{"formula": "silver metaborate", "sg": "Cc", "xc": "HSE06", "formation enthalpy [eV/atom]": -1.58}